Formula	Case	Functional	Remark	Lower limit of log10 of the uptake rate on TiN(100) over that on Si3N4 (150 °C)	Lower limit of log10 of the uptake rate on TiN(100) over that on Si3N4 (250 °C)	Lower limit of log10 of the uptake rate on TiN(100) over that on Si3N4 (350 °C)	Upper limit of log10 of the uptake rate on TiN(100) over that on Si3N4 (150 °C)	Upper limit of log10 of the uptake rate on TiN(100) over that on Si3N4 (250 °C)	Upper limit of log10 of the uptake rate on TiN(100) over that on Si3N4 (350 °C)
adsorbate-free TiN(100) versus a-Si3N4 with coverages of 4.3 NH2 nm⁻² and 4.3 NH nm⁻²	initial uptake of tricarbonyl(trimethylenemethane)ruthenium after the inhibitor butanal (100 Pa; a layer with a one-molecule gap in each cell wherever it stays), precursor at 10 Pa	transition-state theory on optB88-vdW//r2SCAN+rVV10 (no better than guessing on published processes)	r2SCAN+rVV10 missed its lab check on sticking probabilities; first steps on ideal surfaces, not a film's selectivity; one patch of a glass that a learned potential made; the limits are for a further step that takes 1 s or no time; the slab has a lower form; this approach missed its lab check on selectivity; uptake on TiN(100) is rough	-19.0	-15.7	-13.5	-14.1	-10.3	-9.0